PBEsol at r²SCAN's lattice gives a defect pair of C on the O site and Al on the In site in bixbyite In2O3 (charge +4, C1 symmetry, local vibrational mode: the highest of 7 found about its light atoms, mainly a stretch of O-C) (remark: its lab check passed, but had no case like this; further local modes may be missing) a harmonic wavenumber of 1351 cm-1. rev-vdW-DF2 predicts that the band of the Si-H stretch of SiH bonded to three Si (one mode per cell) at the reacting site after the step SiH3* → SiH* + H2(g) (at two bonded surface atoms (Si-SiH3 and Si-H)) on otherwise H-covered Si(110) (1.3 nm² cell) (remark: the product may have lower forms) has a harmonic wavenumber of 2087 cm-1. HSE06-D3(BJ) predicts that the band of the bend of NH bonded to two Si (the highest in wavenumber of 3 such; one mode per cell) at the reacting site after the step N-H* + SiMe3Cl → N-SiMe2Cl* + CH4 on (0001)-oriented β-Si3N4 with 6.0 NH2 and 6.0 NH surface species per nm² (in-plane cell area of 1.5 nm²) (remark: such values missed their lab check in r2SCAN+rVV10; the product may have lower forms) has a harmonic wavenumber of 1312 cm-1. rev-vdW-DF2 predicts that the band of the scissor of SiH2 bonded to two Si (mixed with the scissor of SiH2 bonded to Si; one mode per cell) at the reacting site after the step Si2H6(g) → Si2H5* + H* (at the two atoms of one dimer (bare Si and bare Si)) on clean Si0.75Ge0.25(001)-2×1 (2.4 nm² cell) (remark: the product may have lower forms) has a harmonic wavenumber of 881 cm-1. r2SCAN predicts that a defect pair of H in an interstitial position and Al on the Si site in hafnon (HfO4Si) (charge 0, C1 symmetry, local vibrational mode: the 3rd highest of 4, a bend or wag of H across its bond to O, in a phonon gap) (remark: its lab check passed, but had no case like this) has a harmonic wavenumber of 775 cm-1 and a harmonic wavenumber (¹⁸O in place of ¹⁶O at an O 0.98 Å from the defect's H) of 770 cm-1. rev-vdW-DF2 predicts that the band of the bend of SiH bonded to Cl and two O (2 modes per cell) at the reacting site after the step O-SiHCl2* + H2O → O-SiHCl(OH)* + HCl (earlier: SiHCl3 binds at O-H and loses Cl as HCl) on amorphous SiO2 with a surface OH density of 4.1 nm⁻² (in-plane cell area of 1.5 nm²) (remark: such values missed their lab check in r2SCAN+rVV10; one small patch, and a learned potential made the glass; the product may have lower forms) has a harmonic wavenumber (intensity-weighted mean) of 802 cm-1. r2SCAN gives B on Mg's site next to B on Mg's site in MgO in Fm-3m (charge 0, C2 symmetry, local vibrational mode: the 6th highest of 6) (remark: its lab check passed, but had no case like this; the structure may be metastable in r2SCAN; may lie within the host's longitudinal optical band) a harmonic wavenumber of 719 cm-1, a harmonic wavenumber (¹⁰B in place of ¹¹B at both of the defect's B) of 737 cm-1 and a harmonic wavenumber (¹⁸O in place of ¹⁶O at an O 1.49 Å from the defect's B) of 716 cm-1. RPBE at r²SCAN's lattice predicts that a defect pair of N on the O site and C on the Al site in α-Al2O3 in R-3c, No. 167 (charge 0, C1 symmetry, local vibrational mode: the highest of 3, shared by the defect's C and N) (remark: its lab check passed, but had no case like this) has a harmonic wavenumber of 1492 cm-1.